DFT results

Ziman's formula (on r²SCAN's electron-phonon coupling, with PBEsol's spin-orbit correction) predicts that HfNZr2 (#36) has a (1/ρ)(dρ/dT) of the phonon-limited resistivity at 300 K in r2SCAN with any SOC correction of 0.386 % per K.
Ziman's formula (on r²SCAN's electron-phonon coupling, with PBEsol's spin-orbit correction) predicts that IrMo5Ta6 (#71) has a (1/ρ)(dρ/dT) of the phonon-limited resistivity at 300 K in r2SCAN with any SOC correction of 0.373 % per K.
Ziman's formula (on r²SCAN's electron-phonon coupling, with PBEsol's spin-orbit correction) gives GaNiTa4 (#97) (spin-orbit: if heavy) a (1/ρ)(dρ/dT) of the phonon-limited resistivity at 300 K in r2SCAN with any SOC correction of 0.355 % per K.
Ziman's formula (on r²SCAN's electron-phonon coupling, with PBEsol's spin-orbit correction) gives As2TeY3 (#139) a (1/ρ)(dρ/dT) of the phonon-limited resistivity at 300 K in r2SCAN with any SOC correction of 0.359 % per K.
Ziman's formula (on r²SCAN's electron-phonon coupling, with PBEsol's spin-orbit correction) gives NiSb4SnZr10 (#97) a (1/ρ)(dρ/dT) of the phonon-limited resistivity at 300 K in r2SCAN with any SOC correction of 0.356 % per K.
Ziman's formula (on r²SCAN's electron-phonon coupling, with PBEsol's spin-orbit correction) gives HfZn (Pm-3m) a (1/ρ)(dρ/dT) of the phonon-limited resistivity at 300 K in r2SCAN with any SOC correction of 0.348 % per K.
Ziman's formula (on r²SCAN's electron-phonon coupling, with PBEsol's spin-orbit correction) predicts that BPt3Th (#99) has a (1/ρ)(dρ/dT) of the phonon-limited resistivity at 300 K in r2SCAN with any SOC correction of 0.371 % per K.
Ziman's formula (on r²SCAN's electron-phonon coupling, with PBEsol's spin-orbit correction) gives C3SnTi4 (#194) a (1/ρ)(dρ/dT) of the phonon-limited resistivity at 300 K in r2SCAN with any SOC correction of 0.467 % per K.
Ziman's formula (on r²SCAN's electron-phonon coupling, with PBEsol's spin-orbit correction) gives Be4NaPt5 (#47) (spin-orbit: if heavy) a (1/ρ)(dρ/dT) of the phonon-limited resistivity at 300 K in r2SCAN with any SOC correction of 0.368 % per K.
Ziman's formula (on r²SCAN's electron-phonon coupling, with PBEsol's spin-orbit correction) gives C3HfZr2 (#164) a (1/ρ)(dρ/dT) of the phonon-limited resistivity at 300 K in r2SCAN with any SOC correction of 0.507 % per K.
Ziman's formula (on r²SCAN's electron-phonon coupling, with PBEsol's spin-orbit correction) gives Sb3Y3Zr2 (#193) a (1/ρ)(dρ/dT) of the phonon-limited resistivity at 300 K in r2SCAN with any SOC correction of 0.360 % per K.
Ziman's formula (on r²SCAN's electron-phonon coupling, with PBEsol's spin-orbit correction) predicts that pyrite-type PtBi2 (Pa-3) has a (1/ρ)(dρ/dT) of the phonon-limited resistivity at 300 K in r2SCAN with any SOC correction of 0.343 % per K.